When orthorhombic SrEuZnTe3 (space group Cmcm, No. 63) is calculated with r2SCAN+rVV10, the magnitude of the Eu quadrupole coupling constant is 50.8 MHz, the Eu NQR frequency ν_NQR (highest line) is 14.2 MHz, the principal EFG component V_zz at the Zn site is -3.10 ×10²¹ V/m², the EFG asymmetry (Zn) is 0.74, the magnitude of the Zn quadrupole coupling constant is 9.14 MHz and the Zn NQR frequency ν_NQR (highest line) is 2.53 MHz. We ran r2SCAN shifted to the HSE06 gap on monoclinic Li2P2S6 (space group C2/m, No. 12) and found that its refractive index at 589 nm for light polarized along b is 2.18, its RI at 589 nm (close to the ab-plane normal) is 2.35 and its RI at 589 nm (vibration direction 10° from a) is 2.45. We ran r2SCAN+rVV10 on monoclinic C5H12BaCl2O11P2 (space group C2/m, No. 12) and found that its density is 2.33 g/cm^3. When tetragonal AgAuGa2S4 (space group I-4, No. 82) is calculated with r2SCAN, the energy above the ground-state hull is 53 meV/atom, the E_coh is 3.51 eV atom⁻¹, the density is 5.57 g/cm^3 and the formation energy with SOC is -0.533 eV atom⁻¹.